First-principles data

When Pb2CuSi2O7Cl [P4bm, #100] is calculated with HSE06, the formation enthalpy is -1.76 eV atom⁻¹.